compound & system & theory & remark & result \\
\hline
O-vacancy defect in amorphous Ga$_{2}$O$_{3}$ & 180-atom sample no. 4, Fermi level at the conduction band minimum, against ½O2 & DD-PBE0 & a learned potential made the glass; not checked against measurements; corrected for the glass's own relaxation & E$_{f}$ at the most stable site (q = +2) 4.88 eV \\
interstitial H in amorphous Ga-Zn oxide (Ga:Zn = 1:2) & 156-atom sample no. 7, Fermi level at the conduction band minimum, against ½H2 & DD-PBE0 & a learned potential made the glass; not checked against measurements; includes a lasting rearrangement of the glass & formation energy of a hydroxyl with two nearby trapped electrons at the most stable site in charge state -1 -0.41 eV \\
interstitial H in amorphous In-Ga-O with an In/Ga atomic ratio of 3/1 & 180-atom sample no. 8, Fermi level at the conduction band minimum, against ½H2 & r2SCAN meta-GGA & a learned potential made the glass; not checked against measurements & E$_{f}$ at the most stable site (q = +1) -1.69 eV; minimum formation energy across sites in the -1 charge state, excluding non-hydride configurations at -1 1.44 eV \\
interstitial H in amorphous In-Zn oxide (In:Zn = 1:1) & 162-atom sample no. 6, Fermi level at the conduction band minimum, against ½H2 & r2SCAN meta-GGA & a learned potential made the glass; not checked against measurements; the trap may ionise in a larger cell & formation energy of a hydroxyl with two nearby trapped electrons at the most stable site in charge state -1 0.19 eV \\
missing oxygen atom in amorphous In-Ga-Zn oxide with In, Ga and Zn in the atomic ratio 2:1:2 & 161-atom sample no. 2, Fermi level at the conduction band minimum, against ½O2 & HSE06 hybrid DFT & a learned potential made the glass; not checked against measurements & E$_{f}$ at the most stable site (q = +2) 1.78 eV; E$_{f}$ at the most stable site (q = 0) 2.08 eV \\
interstitial H in amorphous Ga-Zn-O with an Ga/Zn atomic ratio of 5/1 & 174-atom sample no. 1, Fermi level at the conduction band minimum, against ½H2 & HISS & a learned potential made the glass; not checked against measurements; includes a lasting rearrangement of the glass & formation energy of a hydroxyl with two nearby trapped electrons at the most stable site in charge state -1 -0.46 eV \\
missing oxygen atom in amorphous In-Ga-Zn oxide with In, Ga and Zn in the atomic ratio 1:1:2 & 162-atom sample no. 2, Fermi level at the conduction band minimum, against ½O2 & r2SCAN meta-GGA & a learned potential made the glass; not checked against measurements & E$_{f}$ at the most stable site (q = +2) 1.89 eV; E$_{f}$ at the most stable site (q = 0) 2.79 eV \\
interstitial H in amorphous In-Ga-Zn oxide (In:Ga:Zn = 2:3:1) & 174-atom sample no. 7, Fermi level at the conduction band minimum, against ½H2 & HSE06 hybrid DFT & a learned potential made the glass; not checked against measurements & E$_{f}$ at the most stable site (q = +1) -1.09 eV; minimum formation energy across sites in the -1 charge state, excluding non-hydride configurations at -1 0.48 eV; formation energy of a hydroxyl with two nearby trapped electrons at the most stable site in charge state -1 0.31 eV \\
missing oxygen atom in amorphous In-Ga-Zn oxide with In, Ga and Zn in the atomic ratio 1:3:6 & 154-atom sample no. 4, Fermi level at the conduction band minimum, against ½O2 & DD-PBE0 & a learned potential made the glass; not checked against measurements & E$_{f}$ at the most stable site (q = 0) 2.65 eV \\
interstitial H in amorphous Ga-Zn-O with an Ga/Zn atomic ratio of 1/5 & 150-atom sample no. 5, Fermi level at the conduction band minimum, against ½H2 & r2SCAN meta-GGA & a learned potential made the glass; not checked against measurements; the trap may ionise in a larger cell; includes a lasting rearrangement of the glass & formation energy of a hydroxyl with two nearby trapped electrons at the most stable site in charge state -1 0.13 eV \\
oxygen vacancy in amorphous In–Zn–O (In:Zn = 5:1) & 174-atom sample no. 3, Fermi level at the conduction band minimum, against ½O2 & HSE06 hybrid DFT & a learned potential made the glass; not checked against measurements; corrected for the glass's own relaxation & E$_{f}$ at the most stable site (q = +2) 0.89 eV; E$_{f}$ at the most stable site (q = 0) 2.17 eV \\
interstitial hydrogen in amorphous indium gallium zinc oxide (In:Ga:Zn = 3:1:1) & 168-atom sample no. 7, Fermi level at the conduction band minimum, against ½H2 & DD-PBE0 & a learned potential made the glass; not checked against measurements & E$_{f}$ at the most stable site (q = +1) -1.13 eV; minimum formation energy across sites in the -1 charge state, excluding non-hydride configurations at -1 0.53 eV; formation energy of a hydroxyl with two nearby trapped electrons at the most stable site in charge state -1 -0.17 eV \\
interstitial H in amorphous InGaZnO4 of low density (4.75 g/cm³) & 168-atom sample no. 2, Fermi level at the conduction band minimum, against ½H2 & HISS & a learned potential made the glass; not checked against measurements & E$_{f}$ at the most stable site (q = +1) -0.70 eV; minimum formation energy across sites in the -1 charge state, excluding non-hydride configurations at -1 0.03 eV \\
missing oxygen atom in amorphous In-Ga-Zn oxide with In, Ga and Zn in the atomic ratio 3:2:1 & 174-atom sample no. 4, Fermi level at the conduction band minimum, against ½O2 & HSE06 (relaxed in HSE06) & a learned potential made the glass; not checked against measurements & E$_{f}$ at the most stable site (q = +2) 1.75 eV; E$_{f}$ at the most stable site (q = 0) 2.56 eV \\
interstitial H in amorphous Ga-Zn-O with an Ga/Zn atomic ratio of 1/1 & 162-atom sample no. 7, Fermi level at the conduction band minimum, against ½H2 & HSE06 hybrid DFT & a learned potential made the glass; not checked against measurements & E$_{f}$ at the most stable site (q = +1) -0.38 eV; minimum formation energy across sites in the -1 charge state, excluding non-hydride configurations at -1 0.06 eV; formation energy of a hydroxyl with two nearby trapped electrons at the most stable site in charge state -1 0.43 eV \\
hydrogen interstitial (H_i) in amorphous In$_{2}$O$_{3}$ & 180-atom sample no. 5, Fermi level at the conduction band minimum, against ½H2 & r2SCAN meta-GGA & a learned potential made the glass; not checked against measurements & E$_{f}$ at the most stable site (q = +1) -1.73 eV; minimum formation energy across sites in the -1 charge state, excluding non-hydride configurations at -1 1.32 eV \\
interstitial H in amorphous In-Ga-O with an In/Ga atomic ratio of 1/2 & 180-atom sample no. 8, Fermi level at the conduction band minimum, against ½H2 & HSE06 (relaxed in HSE06) & a learned potential made the glass; not checked against measurements & E$_{f}$ at the most stable site (q = +1) -1.02 eV; minimum formation energy across sites in the -1 charge state, excluding non-hydride configurations at -1 0.73 eV \\
missing oxygen atom in amorphous In-Ga-Zn oxide with In, Ga and Zn in the atomic ratio 5:1:6 & mean over samples, Fermi level at the conduction band minimum, against ½O2 & HISS & a learned potential made the glass; not checked against measurements & E$_{f}$ at the most stable site (q = +2) 2.63 eV; E$_{f}$ at the most stable site (q = 0) 2.86 eV \\
interstitial H in amorphous In-Ga-Sn oxide (In:Ga:Sn = 4:1:1) & 155-atom sample no. 1, Fermi level at the conduction band minimum, against ½H2 & HSE06 hybrid DFT & a learned potential made the glass; not checked against measurements & E$_{f}$ at the most stable site (q = +1) -1.48 eV; minimum formation energy across sites in the -1 charge state, excluding non-hydride configurations at -1 1.17 eV; formation energy of a hydroxyl with two nearby trapped electrons at the most stable site in charge state -1 0.03 eV \\
interstitial H in amorphous In-Ga-Zn oxide (In:Ga:Zn = 1:2:1) & 171-atom sample no. 4, Fermi level at the conduction band minimum, against ½H2 & HSE06 (relaxed in HSE06) & a learned potential made the glass; not checked against measurements & E$_{f}$ at the most stable site (q = +1) -1.08 eV; minimum formation energy across sites in the -1 charge state, excluding non-hydride configurations at -1 0.71 eV \\
interstitial H in amorphous In-Zn-O with an In/Zn atomic ratio of 2/1 & 168-atom sample no. 7, Fermi level at the conduction band minimum, against ½H2 & DD-PBE0 & a learned potential made the glass; not checked against measurements; includes a lasting rearrangement of the glass & formation energy of a hydroxyl with two nearby trapped electrons at the most stable site in charge state -1 0.00 eV \\
interstitial H in amorphous Ga-Zn-O with an Ga/Zn atomic ratio of 2/1 & 168-atom sample no. 8, Fermi level at the conduction band minimum, against ½H2 & r2SCAN meta-GGA & a learned potential made the glass; not checked against measurements; includes a lasting rearrangement of the glass & formation energy of a hydroxyl with two nearby trapped electrons at the most stable site in charge state -1 0.02 eV \\
interstitial hydrogen in amorphous indium gallium zinc oxide (In:Ga:Zn = 4:1:1) & 174-atom sample no. 7, Fermi level at the conduction band minimum, against ½H2 & HSE06 hybrid DFT & a learned potential made the glass; not checked against measurements; corrected for the glass's own relaxation & E$_{f}$ at the most stable site (q = +1) -1.26 eV \\
interstitial H in amorphous In-Ga-Zn oxide (In:Ga:Zn = 4:2:3) & mean over samples, Fermi level at the conduction band minimum, against ½H2 & HISS & a learned potential made the glass; not checked against measurements & E$_{f}$ at the most stable site (q = +1) -1.02 eV; minimum formation energy across sites in the -1 charge state, excluding non-hydride configurations at -1 0.18 eV \\
missing oxygen atom in amorphous In-Ga-Zn oxide with In, Ga and Zn in the atomic ratio 2:1:1 & 171-atom sample no. 7, Fermi level at the conduction band minimum, against ½O2 & DD-PBE0 & a learned potential made the glass; not checked against measurements & E$_{f}$ at the most stable site (q = +2) 2.37 eV; E$_{f}$ at the most stable site (q = 0) 2.22 eV \\
interstitial hydrogen in amorphous indium gallium zinc oxide (In:Ga:Zn = 2:1:3) & 162-atom sample no. 3, Fermi level at the conduction band minimum, against ½H2 & HSE06 (relaxed in HSE06) & a learned potential made the glass; not checked against measurements & E$_{f}$ at the most stable site (q = +1) -1.01 eV; minimum formation energy across sites in the -1 charge state, excluding non-hydride configurations at -1 0.62 eV \\
interstitial H in amorphous In-W-O with an In/W atomic ratio of 14/1 & 156-atom sample no. 1, Fermi level at the conduction band minimum, against ½H2 & HISS & a learned potential made the glass; not checked against measurements & E$_{f}$ at the most stable site (q = +1) -1.33 eV; minimum formation energy across sites in the -1 charge state, excluding non-hydride configurations at -1 0.86 eV \\
interstitial H in amorphous In-Zn-O with an In/Zn atomic ratio of 1/5 & mean over samples, Fermi level at the conduction band minimum, against ½H2 & HSE06 (relaxed in HSE06) & a learned potential made the glass; not checked against measurements & E$_{f}$ at the most stable site (q = +1) -1.11 eV; minimum formation energy across sites in the -1 charge state, excluding non-hydride configurations at -1 0.68 eV \\
interstitial H in amorphous In-Ga-O with an In/Ga atomic ratio of 1/1 & 180-atom sample no. 2, Fermi level at the conduction band minimum, against ½H2 & HSE06 (relaxed in HSE06) & a learned potential made the glass; not checked against measurements; includes a lasting rearrangement of the glass & formation energy of a hydroxyl with two nearby trapped electrons at the most stable site in charge state -1 0.58 eV \\
interstitial hydrogen in amorphous indium gallium zinc oxide (In:Ga:Zn = 2:2:1) & 168-atom sample no. 7, Fermi level at the conduction band minimum, against ½H2 & r2SCAN meta-GGA & a learned potential made the glass; not checked against measurements; includes a lasting rearrangement of the glass & formation energy of a hydroxyl with two nearby trapped electrons at the most stable site in charge state -1 0.12 eV \\
missing oxygen atom in amorphous In-Ga-Zn oxide with In, Ga and Zn in the atomic ratio 1:1:4 & 156-atom sample no. 2, Fermi level at the conduction band minimum, against ½O2 & HSE06 (relaxed in HSE06) & a learned potential made the glass; not checked against measurements; corrected for the glass's own relaxation & E$_{f}$ at the most stable site (q = +2) 2.00 eV \\
an O vacancy in amorphous In-Ga-Zn oxide (In:Ga:Zn = 5:1:3) & 168-atom sample no. 1, Fermi level at the conduction band minimum, against ½O2 & HISS & a learned potential made the glass; not checked against measurements; corrected for the glass's own relaxation & E$_{f}$ at the most stable site (q = +2) 2.31 eV; E$_{f}$ at the most stable site (q = 0) 2.53 eV \\